crystal  symmetry  case  functional  result
K2O4U  I4/mmm, #139  hydrogen interstitial  r²SCAN with HSE06 band edges  unpaired electrons (charge +1) 0.00; unpaired electrons (charge 0) 1
(110)-oriented AlFeO4Zn surface  Imma, #74  terminated by half a plane of Zn, with FeAlO4 beneath, from the bulk band edges  HSE06  electron affinity 3.5 eV
AgRbSe4  P2_12_12_1, #19  iodine substitutional on selenium, 4a site at (0.19, 0.86, 0.1)  r²SCAN+rVV10 with HSE06 band edges  emission width at 300 K (hole capture at charge -1) 0.37 eV
(001)-oriented CoCrSi surface  Pnma, #62  Cr-terminated, with Si beneath  r²SCAN  moment within spheres of topmost atoms (Cr) 3.38 μB; moment within spheres of topmost atoms (Co) 1.09 μB
(10-1)-oriented Ba2Bi2O5 surface  P2_1/c, #14  BaO-terminated, with Bi beneath, from the bulk band edges  r²SCAN  ionization potential 4.1 eV
CaGa2O4  P21/c  Ca vacancy, site 4e at -0.0 0.21 0.13  r²SCAN with HSE06 band edges  emission width at 300 K (electron capture at charge -1) 0.75 eV
BiO3Y  Pnma, #62  neutral vacant yttrium site, in the yttrium-rich limit  r²SCAN  unrelaxed formation energy 15.02 eV; change of net moment 1 μB
(10-11)-oriented CSc3 surface  R-3m, #166  terminated by half a plane of Sc, with Sc and C beneath  r²SCAN  moment within spheres of topmost atoms (Sc) 0.66 μB